compound; space group; case; functional; result; experiment
Rh1 S8 Sb3; R-3m, No. 166; -; r2SCAN+D3(BJ); calculated energy band gap 0.0 eV; -
W4GeSi7; P4mm; Al substituting for Si (site 4 of 5), 1 in 28; r2SCAN+SOC; electronic DOS in a window of about ±0.4 eV centered on the Fermi energy 0.160 states/eV per atom; -
Ca1 Cu1 O2(001) surface; Cmcm, No. 63; film thickness 3.8 Å; HSE12s; calculated energy band gap 1.2 eV; bulk Ca1 Cu1 O2 (P4/mmm): band gap 1.5 eV
C1 Ga1 Hf2; Cmcm, No. 63; -; BEEF-vdW; electronic DOS in a window of about ±0.4 eV centered on the Fermi energy 0.320 states/eV per atom; -